Simulation summary

PET-MAD-S 1.6 (machine-learned potential) predicts that FrNa2Bi (space group Pmmn) has a compression modulus of 11 GPa.
DFT-r2SCAN gives Cu3Al2GaTe6 (space group P31m) a V/N of 27.6 Å^3/atom.
DFT (LDA) gives Pb substituting for Sn in Pd7Sn (space group Fm-3m) (1 in 4) a DOS within ~0.4 eV of EF of 1.159 states/eV per atom.
DFT-HSE06 gives N incorporated on the S sublattice (site 3 of 3) in CdZn3S3Te (space group Cm) (1/12 substitution) a computed width of the largest electronic gap close to EF of 0.785 eV and a computed ε(lowest unoccupied) − ε(highest occupied) of 0.000 eV.
EV93 predicts that HfTiP (space group P31m) has a DOS within ~0.4 eV of EF of 0.813 states/eV per atom.
BEEF-vdW predicts that HfZrTi2Nb4Ge4 (space group Amm2) has a computed band-gap energy of 0.00 eV.
DFT-PBEsol predicts that the (010) face of PuNiC2 (space group Amm2) (4.5 Å slab) has an average nearest-neighbor distance of 1.752 Å, a film thickness measured between the outermost atomic centers of 3.136 Å and a shortest nearest-neighbor distance of 1.380 Å.
DFT-PBEsol predicts that CoAu5In4 (space group Cm) has a lowest optical-branch frequency at the BZ center (negative for an imaginary mode) of 20.22 cm⁻¹.